Simulation summary

DFT-r2SCAN predicts that Mo4BP3 (space group P6_3/mmc, #194) (spin-orbit: if heavy) has a logarithmic mean energy of the phonons that couple in r2SCAN, with any correction for spin-orbit coupling of 20.9 meV, a London penetration depth without defects in r2SCAN, with any correction for spin-orbit coupling of 51 nm, a coherence length without defects in r2SCAN, with any correction for spin-orbit coupling of 132 nm, a spread of the superconducting gap over the Fermi surface in r2SCAN, with any correction for spin-orbit coupling of 72 % and a product of λ and the phonons' mean square energy in r2SCAN, with any correction for spin-orbit coupling of 495 meV².

DFT-r2SCAN gives MgNi4H4 (space group I4/m, #87) (spin-orbit: if heavy) a logarithmic mean energy of the phonons that couple in r2SCAN, with any correction for spin-orbit coupling of 30.2 meV and a product of λ and the phonons' mean square energy in r2SCAN, with any correction for spin-orbit coupling of 1234 meV².

DFT-r2SCAN predicts that Ti2NbO (space group Cmmm, #65) (spin-orbit: if heavy) has a logarithmic mean energy of the phonons that couple in r2SCAN, with any correction for spin-orbit coupling of 25.3 meV and a product of λ and the phonons' mean square energy in r2SCAN, with any correction for spin-orbit coupling of 244 meV².

DFT-r2SCAN predicts that CaAl3 (space group R-3m, #166) (spin-orbit: if heavy) has a logarithmic mean energy of the phonons that couple in r2SCAN, with any correction for spin-orbit coupling of 19.6 meV, a London penetration depth without defects in r2SCAN, with any correction for spin-orbit coupling of 55 nm, a coherence length without defects in r2SCAN, with any correction for spin-orbit coupling of 427 nm, a spread of the superconducting gap over the Fermi surface in r2SCAN, with any correction for spin-orbit coupling of 33 % and a product of λ and the phonons' mean square energy in r2SCAN, with any correction for spin-orbit coupling of 287 meV².

DFT-r2SCAN gives ScMoC2 (space group P6_3/mmc, #194) (spin-orbit: if heavy) a logarithmic mean energy of the phonons that couple in r2SCAN, with any correction for spin-orbit coupling of 21.9 meV, a London penetration depth without defects in r2SCAN, with any correction for spin-orbit coupling of 86 nm, a coherence length without defects in r2SCAN, with any correction for spin-orbit coupling of 2 nm, a spread of the superconducting gap over the Fermi surface in r2SCAN, with any correction for spin-orbit coupling of 24 % and a product of λ and the phonons' mean square energy in r2SCAN, with any correction for spin-orbit coupling of 3081 meV².

DFT-r2SCAN gives V3SiC (space group Cmcm, #63) (spin-orbit: if heavy) a logarithmic mean energy of the phonons that couple in r2SCAN, with any correction for spin-orbit coupling of 29.0 meV, a London penetration depth without defects in r2SCAN, with any correction for spin-orbit coupling of 75 nm, a coherence length without defects in r2SCAN, with any correction for spin-orbit coupling of 323 nm and a product of λ and the phonons' mean square energy in r2SCAN, with any correction for spin-orbit coupling of 578 meV².

DFT-r2SCAN predicts that L12 TiAl3 (spin-orbit: if heavy) has a logarithmic mean energy of the phonons that couple in r2SCAN, with any correction for spin-orbit coupling of 28.7 meV and a product of λ and the phonons' mean square energy in r2SCAN, with any correction for spin-orbit coupling of 323 meV².

Eliashberg theory (on r2SCAN's linear response, with PBEsol's spin-orbit correction) predicts that Sn2Te3 (space group R-3m, #166) (spin-orbit: if heavy) has a logarithmic mean energy of the phonons that couple in r2SCAN, with any correction for spin-orbit coupling of 6.3 meV, a London penetration depth without defects in r2SCAN, with any correction for spin-orbit coupling of 80 nm, a coherence length without defects in r2SCAN, with any correction for spin-orbit coupling of 130 nm, a spread of the superconducting gap over the Fermi surface in r2SCAN, with any correction for spin-orbit coupling of 36 % and a product of λ and the phonons' mean square energy in r2SCAN, with any correction for spin-orbit coupling of 59 meV².